Calculated properties

According to DD-PBE0, a molecule of O2 occupying an interstice in an amorphous oxide of In and Ga in the atomic ratio 1:2 (adjacent to a void, where the charge 0 state is a triplet O2 molecule with no metal bound to either O, Fermi energy at the conduction band edge, relative to gaseous O2) (remark: a learned potential made the glass; not checked against measurements, and a related check on crystals missed; without dispersion; one site in one model) has a charged-state formation energy (q = 0) of 1.27 eV.
At the rev-vdW-DF2 level, the decomposition of surface-bound CHCHCH to surface-bound C2H2 and CH on silicon-terminated CoSi2(111) shows a length of the breaking C-C bond at the TS of 2.37 Å, a transition-state imaginary-mode wavenumber with immobile slab atoms, sign dropped of 223 cm⁻¹, a net atomic Bader charges summed over the adsorbate in the transition state of -2.36 e and a zero-point energy correction to the forward activation energy of -0.07 eV.
According to rev-vdW-DF2, an ordered monolayer of the carboxylic acid C19H38O2 (R-COOH → RCOO* + ½ H2, R = octadecyl) on bare Cu(100) (3.94 molecules per nm², 1 per cell) (remark: this kind of calculation missed its lab check; such tilts were far too large) has a θ_tilt of the chains (vs surface normal) of 47 °.
At the r2SCAN+rVV10 level, a shorted capacitor of wurtzite Al0.67Sc0.33N (0001) between Pt(111) electrodes (16 cation planes thick, ordered alloy with zigzag chains of the rarer cation, fcc Pt strained to fit the film, abrupt single-domain model, planes counted from the interface that the polarization points away from) (remark: not checked against measurements) shows an average cation Bader charge in cation layer 13 of 2.23 e, an average cation Bader charge in cation layer 14 of 2.23 e, an average cation Bader charge in cation layer 15 of 2.23 e and an average cation Bader charge in cation layer 16 of 2.19 e.
At the r2SCAN on r2SCAN+rVV10 geometries level, Ta-substituted 2H-WSe2 (P63/mmc, 3.12% of W replaced, N_Ta = 5.0×10²⁰ cm⁻³) (bulk layered compound, periodic impurities in the neutral charge state, lattice vectors from r2SCAN+rVV10 before doping, SOC off) (remark: the same calculation in HSE06 missed its lab check; the sampled k-points may miss some valleys) shows an optical effective mass of holes m*_opt of 0.917 m_e and an intraband plasma frequency of 0.870 eV.
At the r2SCAN+rVV10 level, ZrCl4 on clean GaAs(110) (undissociated, 0.74 molecules/nm²) (remark: this method missed its lab check) shows a ΔE_ads (negative means binding) of -1.24 eV.
At the ωB97X-D3(BJ) level, the oxidative addition step Ir(acac)(CO) (g) + NH3 (g) → IrH(acac)(NH2)(CO) (g) (acac: acetylacetonate) (remark: a species has a lower, rearranged form) shows an entropy of reaction at 298 K and 1 bar of -152.1 J/(mol K) and a ΔZPVE from reactants to products of 3.8 kJ/mol.
At the LAK on r2SCAN geometries level, an In atom (bonded to 5 O; to 6 O without the defect; 3.61 Å from the defect) at interstitial H (charge -1; as H on metal; nearest metals Ga at 1.8 Å, In at 2.0 Å, Zn at 2.5 Å, In at 3.1 Å and Ga at 3.2 Å) in amorphous In-Ga-Zn-O (In:Ga:Zn = 2:1:1) (remark: such values missed their lab check, which had only other elements; a learned potential made the glass; usually not the lowest form at this charge) shows a C_Q (e²qQ/h) of ¹¹⁵In of 114 MHz.
At the r2SCAN+rVV10 level, MoO2Cl2 on an unpassivated Si0.5Ge0.5(100) film surface, buckled dimers, primitive (2×2) reconstruction (undissociated, 0.82 molecules/nm²) (remark: one random arrangement of the alloy; at best metastable, as a reacted form is lower in r2SCAN+rVV10) shows a minimum Mo-Ge distance between adsorbate Mo and surface Ge of 2.73 Å, a minimum Cl-Si distance between adsorbate Cl and surface Si of 2.28 Å, a minimum O-Si distance between adsorbate O and surface Si of 1.73 Å, a largest Δd(Mo-Cl) on adsorption of 0.308 Å and a largest Δd(Mo-O) on adsorption of 0.162 Å.
According to HSE06, a Ga vacancy near the interface of Al2O3 on GaN(0001) (6.1 Å into the GaN from interface 1, the Ga face, (0001), of GaN against Al2O3, at a site bonded to 4 N) (remark: one site in one model; a broken-symmetry spin state) has a net spin polarization N↑ − N↓ in charge state +1 of 0.00 μ_B, a nearest N–N spacing across the vacancy for q = +1 of 3.49 Å and a largest Hirshfeld-projected spin on any one atom, an N atom, charge state +1 of 0.76 μ_B.
At the r2SCAN-D4//ωB97X-D3(BJ) level, the dissociative attachment of a free electron to TiCl3(NH3) (gas phase, products TiCl2(NH3)⁻ and Cl) (remark: not checked against measurements; a ground state's spin is unsure) shows a thermochemical reaction threshold ΔE(0 K) of 4.10 eV.
According to rev-vdW-DF2, AlF3* → AlF2* + F* on Rh(111) (remark: this method puts whole depositions too far uphill) has a surface reaction energy ΔE, each adsorbate in its own cell of 1.06 eV.
According to ωB97M-V/C-PCM//B3LYP-D4, the aqueous cleavage of the Si-O bond of SiF3-OPO(OH)2 (a cluster model of phosphosilicate glass) by F⁻ (3 extra explicit H2O, [etchant] = 1 M, associative pathway) (remark: this method missed its lab check; the change with temperature is unreliable) has a common logarithm of the transition-state theory (TST) rate per bond per second in 1 molar etchant at 80 °C of 7.2.
At the r2SCAN+rVV10 level, one HF molecule in densified a-SiO2 (transition-state structure in the ring of 10 Si and 10 O forming one cell's limiting constriction, whose centre lies 1.9 Å from the nearest atom of the undistorted network, shortest contact 1.55 Å from guest H to host O) (remark: the glass is a bond-switching model; a lower path may be missing) shows a highest harmonic frequency of the guest (host atoms fixed) of 3300 cm⁻¹, a 2nd highest harmonic frequency of the guest (host atoms fixed) of 970 cm⁻¹, a 3rd highest harmonic frequency of the guest (host atoms fixed) of 720 cm⁻¹, an ω_harm of the guest (4th highest mode, fixed host) of 330 cm⁻¹ and an ω_harm of the guest (5th highest mode, fixed host) of 250 cm⁻¹.
According to LC-ωPBE-D3(BJ)/SMD//B3LYP-D4 with no outer waters, the aqueous half-reaction [VO2(OH)2]⁻ + H2O + H⁺ + e⁻ ⇌ [VO(OH)3(H2O)]⁻ (remark: the same calculation in ωB97M-V/SMD missed its lab check; the method's mean absolute error on like measurements is 0.44 V) has a standard electrode potential vs SHE of 0.24 V.
According to r2SCAN, Sn substituting for Si at the (110) twin boundary in MnP-type NiSi (substituting on the most compressed Si site, one solute atom per 0.68 nm²) (remark: not checked against measurements) has an energy change on moving the solute from a substitutional site in bulk NiSi to the segregation site of -0.01 eV.
According to ωB97M-V/SMD//B3LYP-D4, cleavage of the Ti–O bond by the oxygen atom of NH2OH in a Ti(OH)3-OTi(OH)3 cluster representing TiO2 in water (reactants plus 3 explicit H2O, etchant conc. 1 M, direct non-adduct route) (remark: this method missed its lab check; in ωB97M-V/SMD it lies below a neighboring minimum, so is no barrier from that side; includes the metal's uptake of water; the metal may hold too few waters; forms with a further bridge, which can be much lower, were left out) has a Gibbs energy of the transition state relative to the separated reactants (Ti-O forms and Ti-O breaks, 25 °C) of 26.6 kJ/mol.
At the ωB97M-V//ωB97X-D3(BJ) level, gaseous PtOCl2(CO) shows a ground-state spin multiplicity of 3.
According to PBEsol + Boltzmann transport with a constant mean free path, BaNi2Si2 [Cmcm] (structure optimized with r2SCAN, axes chosen so that c > a > b) (remark: the same calculation in r2SCAN missed its lab check; the mean Hall coefficient's sign depends on the scattering that is assumed) has an ordinary low-field Hall coefficient RH for B ∥ a at 295 K (negative for electrons) of -0.759 ×10⁻¹⁰ m³/C, an ordinary Hall effect (OHE) coefficient in a weak b-axis magnetic field at 295 K (negative for electrons) of 4.36 ×10⁻¹⁰ m³/C, a 295 K low-field ordinary Hall coefficient (B along c, electrons negative, holes positive) of -6.04 ×10⁻¹⁰ m³/C and an ordinary Hall coefficient R0 in the weak-field limit at 295 K, averaged over directions (negative for electron-like carriers) of -0.814 ×10⁻¹⁰ m³/C.
According to CCSD(T)//ωB97X-D3(BJ), the gas-phase abstraction TaF5 + H → TaF4 + HF (remark: the same calculation in ωB97M-V missed its lab check on activation energies; strong spin-orbit coupling is left out; its basis overbinds saddles with such heavy atoms, so the barrier is probably too low) has an activation enthalpy at 298 K relative to the separated reactants on the doublet surface of 77.7 kJ/mol.
According to DLPNO-CCSD(T)/CBS//B3LYP-D4 plus ωB97M-V/SMD solvation, the aqueous-phase reaction of OH⁻ with SiH2F-SiH3 (Si cluster model) that breaks the Si-Si bond (3 extra explicit H2O, [etchant] = 1 M, associative pathway) (remark: this method missed its lab check) has a ΔG of the reactant complex vs. separated reactants (25 °C) of 39.1 kJ/mol, a Gibbs free energy of the first intermediate (adduct) relative to the separated reactants at 25 °C of -14.4 kJ/mol, a free energy of the second transition state (Si–Si bond breaking) with respect to the isolated reactants at 25 °C of 5.9 kJ/mol, a second-intermediate free energy referenced to the free reactants (bond broken, entering group bonded to the centre, 25 °C) of -6.8 kJ/mol and a Gibbs free energy of the product complex relative to the separated reactants at 25 °C of -119.7 kJ/mol.
According to TASK on r2SCAN geometries, β-Ga2O3:I (C2/m) with [I] = 1.6×10²¹ cm⁻³ (2.78% of the O sites) (periodic array of neutral dopants, site beside 3 Ga (1 of them tetrahedral), at the undoped r2SCAN lattice, no spin-orbit coupling) (remark: the same calculation in HSE06 missed its lab check; forms that distort the whole host were lower) has an optical effective mass of electrons m*_opt of 0.490 m_e and an intraband plasma frequency of 2.11 eV.
At the r2SCAN level, wurtzite Al0.83Sc0.17N with La on 12.5% of the cation sites (stress-free, one quasi-random Al34Sc8La6N48 cell, uniform polarization reversal through the layered hexagonal structure) (remark: not checked against measurements) shows a polarization reversal barrier of 205.2 meV per formula unit, an E_reversed − E_initial (dopants fixed in place) of 2.9 meV per formula unit and a spontaneous polarization Ps (half the switched charge along c) of 112.3 μC cm⁻².
According to harmonic transition-state theory on r2SCAN+rVV10//rev-vdW-DF2, TiCl4* dissociation to TiCl3* + Cl* over Ti-precovered (17.6 nm⁻²), Si-terminated C54-TiSi2(111) (simulation cell of 1.36 nm² in the surface plane) (remark: the same calculation in rev-vdW-DF2 missed its lab check on clean surfaces' barriers; the program warned about an electronic state; may be too fast, as any rise to the separated fragments isn't counted) has a common logarithm of the reaction probability per molecule striking the surface from the gas at 300 °C of 0.0.